First-principles data

Task: estimate the HSE06 result for YAuSn2S4 in #10 (remark: doubtful: it includes the strain energy of another functional's geometry).
Answer: formation energy per atom -0.74 eV atom⁻¹

Task: estimate the HSE06 result for MnPt4Cd3 in #47.
Answer: mean density of states in a window of roughly ±0.2 eV centred on EF 0.201 states/eV per atom, near-EF spin polarization -4.87 % and largest atomic spin magnetic moment 4.491 Bohr magnetons

Task: estimate the r2SCAN result for TiNbMo3Al3 in Pmm2 (+1.5% shear strain between [100] and [001]).
Answer: mean density of states in a window of roughly ±0.2 eV centred on EF 0.622 states/eV per atom, ΔE vs. the undeformed cell 1.452 meV/atom and shear stress τ 1.965 GPa

Q: What does SG4 give for SrPdNiBiSb in #129?
A: The R at 589 nm is 39.03 %, the index of refraction at 589 nm is 1.820, the 589 nm extinction coefficient is 1.997, the index of refraction at 193 nm is 1.378 and the 193 nm extinction coefficient is 1.962.